Simulation summary

We ran r²SCAN on scandium-doped Hf₀.₅Zr₀.₅O₂ in the polar Pca2_1 phase, Sc on 12.5% of cation sites with compensating V_O on 3.12% of O sites ((001) film at -2% biaxial strain, one quasi-random Hf14Zr14Sc4O62 cell, single domain, axis 1 the long one and 3 along the polarization as counted from fluorite) (remark: not checked against measurements; the polar phase is strongly distorted; functionals disagree widely) and found that its 33 component of the piezoelectric stress tensor e is 1.27 C/m².

When gaseous SnClBr3 (name: tribromochlorotin) is calculated with B2GP-PLYP-D3(BJ)//ωB97X-D3(BJ) (remark: not checked against measurements), the vertical IE is 11.07 eV, the adiabatic ionization energy is 10.35 eV, the vertical electron affinity (VEA) is 1.58 eV, the EA (adiabatic) is 2.59 eV and the vertical photodetachment energy of the anion is 3.52 eV.

When zinc-doped ZrO₂, antipolar orthorhombic phase (Pbca), 3.12% of cation sites doped, 1.56% of oxygen sites vacant as compensation (stress-free, one quasi-random Zr31ZnO63 cell) is calculated with HSE06 on r2SCAN+rVV10 geometries (remark: not checked against measurements), the highest occupied level relative to that of the polar Pca2_1 phase, aligned at the anions is -0.11 eV and the CBM position referenced to the CBM of the polar Pca21 phase, using anion alignment is -0.04 eV.

When As in an interstitial position in diamond (carbon) (charge +1, 2 unpaired electrons, no free-carrier scattering) is calculated with r2SCAN + T-matrix and Boltzmann transport (remark: this method missed its lab check on dopants that give free carriers; leaves out scattering by the defect's spin or reorientation; rough, as it's largely extrapolated to long waves), the lattice thermal conductivity κL (300 K, 1e21 defects/cm³) is 105 W/(m·K).

We ran r2SCAN ΔSCF on an In atom (neighbours O at 2.03, 2.09, 2.20, 2.24 and 2.34 Å; nearest metal Zn at 2.88 Å; 2.65 Å from the defect) at interstitial H (charge +1; as a hydroxyl; nearest metals Zn at 2.5 Å, Zn at 2.6 Å, In at 2.7 Å, Zn at 2.9 Å and Zn at 3.0 Å) in a-InGaZnO₄ (cooling rate 3 K/ps) (remark: not checked against measurements; a learned potential made the glass; without the cell's charged background, about 0.2 eV higher per unit of positive charge) and found that its In 3d XPS binding energy shift vs. the mean over In atoms in the defect-free film is 0.62 eV.

When a single silicon atom adsorbed on the Os/Si-terminated (110) face of OsSi in the CsCl structure (ideal cut) is calculated with RPBE (remark: not checked against measurements; this ideal face wouldn't be stable in equilibrium), the effective formation energy at 300 °C relative to the stoichiometric bulk crystal is 0.13 eV.

We ran HSE06 on r2SCAN geometries on an O atom (bonded to 1 In and 2 Ga; 3.46 Å from the defect) at an O vacancy (charge 0; the missing O was bonded to 2 In and 2 Ga; nearest metals Ga at 1.5 Å, In at 1.9 Å, In at 2.3 Å, Ga at 2.5 Å and Ga at 3.4 Å) in amorphous In-Ga oxide (In:Ga = 1:2) (remark: such values missed their lab check; a learned potential made the glass) and found that its nuclear quadrupole coupling constant C_Q of ¹⁷O is 2.69 MHz.

When an In atom (bonded to 5 O at 2.04 to 2.32 Å) in amorphous multicomponent oxide with In, Ga and Zn cations in a mole ratio of 2:2:1 (defect-free, quenched sample 6) is calculated with LAK on r2SCAN geometries (remark: such values missed their lab check, which had only other elements; a learned potential made the glass), the ¹¹⁵In nuclear quadrupole coupling constant (C_Q) is -145 MHz.

We ran a collision-limit estimate on CCSD(T)//PBE0-D3(BJ) on the gas-phase reaction AlCl2(OH) → AlCl2 + OH (remark: not checked against measurements) and found that its upper bound on log10(k∞/s⁻¹) at 200 °C is -40.9, its upper bound on log10(k∞/s⁻¹) at 300 °C is -30.7 and its upper bound on log10(k∞/s⁻¹) at 400 °C is -23.5.

When the initial uptake of HfCl4 after the inhibitor 2,2,6,6-tetramethyl-3,5-heptanedione (enol) (100 Pa; a full layer wherever it stays) on bare Ru(0001) versus amorphous HfO2 with 6.7 OH per nm² (precursor at 10 Pa) is calculated with transition-state theory on optB88-vdW//r2SCAN+rVV10 (no better than guessing on published processes) (remark: r2SCAN+rVV10 missed its lab check on sticking probabilities; first steps on ideal surfaces, not a film's selectivity; one patch of a glass that a learned potential made; the limits are for a further step that takes 1 s or no time; this approach missed its lab check on selectivity; uptake on Ru(0001) is rough), the lower bound on log10(r_uptake on Ru(0001) / r_uptake on HfO₂) at 150 °C is 4.2, the lower bound on log10(r_uptake on Ru(0001) / r_uptake on HfO₂) at 250 °C is 4.4, the upper bound of log_10(r_Ru(0001)/r_HfO₂), r = uptake rate, at 150 °C is 7.1 and the upper bound of log_10(r_Ru(0001)/r_HfO₂), r = uptake rate, at 250 °C is 8.8.

We ran LAK with a full core hole on r2SCAN geometries on an O atom (of a hydroxyl; neighbours Zn at 2.02 Å (which has 5 O), Zn at 2.19 Å (4 O), In at 2.21 Å (5 O); H at 0.978 Å; 0.98 Å from the defect) at interstitial H (charge +1; as a hydroxyl; nearest metals Zn at 2.3 Å, Ga at 2.5 Å, In at 2.7 Å, Zn at 2.8 Å and Ga at 3.0 Å) in amorphous multicomponent oxide with In, Ga and Zn cations in a mole ratio of 1:2:1 (1 eV broadening, energy scale calibrated to ZnO's measured peak) (remark: such values missed their lab check; a learned potential made the glass; includes a lasting rearrangement of the glass) and found that its oxygen K-edge photoabsorption onset (defined by σ reaching 0.25 Mb) is 533.72 eV, its center of gravity of the O K-edge absorption from 528 to 548 eV is 539.44 eV, its 1st peak energy in O K-XANES (of 2 peaks) is 536.9 eV and its E_peak (O K-edge XAS, 2nd of 2 peaks) is 546.4 eV.

We ran PBEsol on HSE06 geometries on the mean line of the regular In atoms inside the In0.5Ga0.5As in a stack of In₀.₅Ga₀.₅As(110) with an overlayer of Al₂O₃ (remark: one small model of the interface; the alloy is an ordered stand-in) and found that its 1σ site-to-site variation in initial-state ΔBE(In 3d) is 0.06 eV.

We ran RPBE//rev-vdW-DF2 on rock-salt TiC (space group Fm-3m) (remark: not checked against measurements) and found that its ΔHf is -0.80 eV per atom. When it is measured, the formation enthalpy is -184.1 kJ/mol, or -0.954 eV/atom (298.15 K, oxygen bomb calorimetry).

When amorphous Si₃N₄ with 4.3 NH₂ and 4.3 NH per nm², with adsorbed SiH₂Cl₂ (coverage 0.86 per nm², intact) is calculated with rev-vdW-DF2//r2SCAN+rVV10 (remark: not checked against measurements; one small patch, and a learned potential made the glass; the surface is metastable, as it has a lower form), the adsorbate binding energy Eb (more negative = stronger binding) is -0.84 eV.

We ran r2SCAN+rVV10 on gadolinium-doped wurtzite AlN (16.7% of cation sites) (stress-free, one quasi-random Al40Gd8N48 cell, lowest unconstrained path found for polarization reversal in 48 formula units) (remark: not checked against measurements) and found that its ferroelectric switching barrier is 64.0 meV per formula unit.

We ran r2SCAN ΔSCF on r2SCAN+rVV10 geometries on a Mo atom (bonded to 2 O and 2 Cl, and to 2 Ru and Al of the surface) of intact adsorbed MoO2Cl2 on bare, unpassivated (110) RuAl (coverage 1.00 per nm²) (remark: not checked against measurements; partly dissociated, with a bond stretched by over 18%; at best metastable, as a reacted form is lower; less sure for a transition metal in a compound) and found that its vacuum-referenced Mo 3d5/2 binding-energy shift (work function of the adsorbate-free surface added) vs. gas-phase MoO₂Cl₂ (Mo bonded to 2 O and 2 Cl) is -5.41 eV, its initial-state Mo 3d5/2 binding-energy shift vs. Mo bound to 2 O and 2 Cl in MoO₂Cl₂(g), with the adsorbate-free surface's work function added is -1.55 eV and its final-state (screening) part of the Mo 3d5/2 shift (relative to Mo bonded to 2 O and 2 Cl in gaseous MoO2Cl2, after adding the adsorbate-free surface's work function) is -3.86 eV.

When the band of the antisymmetric Si-O stretch of O bonded to Hf and two Si (the lower in wavenumber of 2 such; one mode per cell) at the reacting site after the step HfCl4 → HfCl3* + Cl* on bare α-quartz SiO2(0001), closed by siloxane bridges (1.4 nm² cell) is calculated with rev-vdW-DF2 (remark: not checked against measurements; the product may have lower forms), the out-of-plane IR intensity per cell is 3.9 km/mol.

When aqueous [TiF6]³⁻ (octahedral, doublet) is calculated with ωB97M-V/SMD//B3LYP-D4 with no outer waters, the HOMO energy is -6.151 eV, the E(LUMO) (may correspond to a diffuse state) is 1.079 eV, the solvation free energy (continuum model) is -1890.0 kJ/mol and the dipole moment in the center-of-mass frame is 0.00 D.

When the gas-phase reaction W(CO)5(PH3) → W(CO)5 + PH3 is calculated with a collision-limit estimate on r2SCAN-D4//PBE0-D3(BJ) (remark: not checked against measurements), the upper bound on log10(k∞/s⁻¹) at 200 °C is 0.5, the upper bound on log10(k∞/s⁻¹) at 300 °C is 3.6 and the upper bound on log10(k∞/s⁻¹) at 400 °C is 5.8.

When the O + F system (two neutral atoms in free space) (lowest electronic state found, the interaction energy over the bare nuclei's repulsion) is calculated with scalar-relativistic r2SCAN (remark: not checked against measurements; the basis may hold a barely bound electron too tightly), the φ(r = 0.7 Å) is 0.0323.

When the reaction Ir(MeCp)(cod)* → Ir(cyclo[CCH2CH2CHCHCH2CH2CH])(MeCp)* + H* on Ir(111) (cod: 1,5-cyclooctadiene) is calculated with optB88-vdW//rev-vdW-DF2 (remark: the same calculation in rev-vdW-DF2 missed its lab check; no saddle was found on the path), the energy barrier of the proposed pathway from the adsorbed reactant is 0.55 eV and the maximum energy along the proposed reaction path, relative to the gas-phase reactant is -0.82 eV.

When the I1 stacking fault on (0001) in BeO (space group P63mc) (under 3% tensile strain along the plane's normal, counting the work against that constant stress) is calculated with HSE06 on r2SCAN geometries, the electron potential energy discontinuity at the fault, positive if higher on the cation-face side is -0.095 eV.

We ran r²SCAN on interstitial oxygen in amorphous indium gallium zinc oxide (In:Ga:Zn = 4:2:3) (charge 0, as a peroxide ion, with O bonded to In at 2.12 Å, In at 2.20 Å, In at 2.55 Å, and O bonded to Zn at 1.94 Å, In at 2.18 Å, Ga at 2.23 Å) (remark: a learned potential made the glass) and found that its length of the O-O bond is 1.482 Å, its wavenumber of the highest harmonic normal mode of the defect in a frozen host is 859 1/cm and its mean Bader atomic charge QB of the specified O atoms is -0.71 e.

When Ti at the Σ9 (114)[11̄0] symmetric tilt boundary in face-centred cubic Cu (0.92 solute atoms per nm²) is calculated with r²SCAN (remark: this method missed its lab check; a lower structure may exist), the ΔE_seg of the lowest-energy segregation site vs. the most stable bulk Cu site (negative = favourable) is -0.42 eV.